First-principles data

compound  symmetry  method  result
Rb2ThAu2Se4  C2/m  DFT (r2SCAN)  a 16.23 Å; b-axis length 4.361 Å; c 8.093 Å; ρ 6.876 g/cm^3; mean nearest-neighbour distance 2.818 Å; β (conventional cell) 110.3 degrees
LaBiO2Te  I4mm  PET-OMat-S (machine-learned potential)  second-order elastic constant C11 197.9 GPa; second-order elastic constant C12 49.27 GPa; second-order elastic constant C13 -3.97 GPa; second-order elastic constant C33 152.9 GPa; second-order elastic constant C44 -17.41 GPa
Ni6SiAs  P4/mmm  DFT (r2SCAN)  volume 11 Å³ per atom
CdPbP2  I-42d  PET-OMat-S (machine-learned potential)  second-order elastic constant C44 29.67 GPa; ν_H 0.308; polycrystalline longitudinal sound velocity 3.659 km s⁻¹; polycrystalline shear wave velocity 1.928 km s⁻¹; Debye temperature from elastic constants 211.7 K